PET-OMAD-S (machine-learned potential) gives Bi2YS4Cl in C2/m a formation energy of -1.0 eV per atom.

DFT (LDA) predicts that SrTaO3 in I4/mcm (remark: doubtful: it includes the strain energy of another functional's geometry) has a formation energy of -3.4 eV per atom.

r2SCAN+D3(BJ) predicts that Mo4ReS6Te4 in R3m has a formation energy of -0.6 eV per atom.

SevenNet-0 (machine-learned potential) gives oxygen difluoride (OF2) in P4_2/mnm (remark: doubtful: it includes the strain energy of another functional's geometry) a formation energy of 0.6 eV per atom.

DFT-PBEsol gives Hf2ZrGeO8 in I-42m a formation energy of -3.2 eV per atom.

DFT-PBEsol predicts that ordered PbS0.75Te0.25 in C2/c has a formation energy of -0.5 eV per atom.

DFT-PBEsol gives SrMg5P4 in P-3m1 a formation energy of -0.8 eV per atom.

DFT-r2SCAN predicts that MgTa2O6 in C2/m has a formation energy of -3.1 eV per atom.

DFT-HSE06 gives AuCu3-type ScPd3 a formation energy of -1.0 eV per atom.

vdW-DF-cx gives CuSn in P6/mmm (remark: doubtful: it includes the strain energy of another functional's geometry) a formation energy of 0.0 eV per atom.

DFT-PBEsol gives HgPbZn2Te4 in C2/m a formation energy of -0.2 eV per atom.

DFT-PBEsol predicts that PtPdSi4 in R-3m has a formation energy of -0.4 eV per atom.

DFT-PBEsol gives Zn6STe5 in P3m1 a formation energy of -0.4 eV per atom.

PET-OMat-S (machine-learned potential) gives ordered CdS0.625Se0.25Te0.125 in P3m1 a formation energy of -0.6 eV per atom.

WC gives TaZnAl2 in P4/mmm (remark: doubtful: it includes the strain energy of another functional's geometry) a formation energy of -0.2 eV per atom.

PET-OMat-S (machine-learned potential) predicts that CoIr3Ga4 in Im-3m has a formation energy of -0.3 eV per atom.

PET-OMAD-S (machine-learned potential) gives β-mercury sulfide a formation energy of -0.2 eV per atom. When it is measured, the formation enthalpy is -0.278 eV/atom (metacinnabar, 298 K).

DFT-HSE06 gives CsNa2As in Pmmn a formation energy of -0.4 eV per atom.

DFT-PBEsol predicts that Rb2CsNbO4 in Ama2 has a formation energy of -2.2 eV per atom.

AM05 predicts that CsSe3Cl in R3m has a formation energy of -0.5 eV per atom.

MACE-MPA-0 (machine-learned potential) predicts that BeAg2GeTe3S in P1 has a formation energy of -0.2 eV per atom.

MACE-MPA-0 (machine-learned potential) predicts that HfMn2Hg3 in P4/mmm has a formation energy of 0.2 eV per atom.

DFT-PBEsol predicts that PbCdSn4S6 in P2/m has a formation energy of -0.5 eV per atom.

DFT (LDA) predicts that Cd2ZnS2Se in Cmc2_1 (remark: doubtful: it includes the strain energy of another functional's geometry) has a formation energy of -0.7 eV per atom.